Simulation summary

HSE06 gives P at the Si position neighboring Ge at the Si position (PSi–GeSi) in beta-Si<sub>3</sub>N<sub>4</sub> a metastable transition level above valence band (+1/0) of 4.60 eV, a metastable transition level below conduction band (+1/0) of 1.18 eV, a metastable transition level above valence band (0/-1) of 3.33 eV, a metastable transition level below conduction band (0/-1) of 2.45 eV, a metastable transition level above valence band (-1/-2) of 5.39 eV and a metastable transition level below conduction band (-1/-2) of 0.38 eV.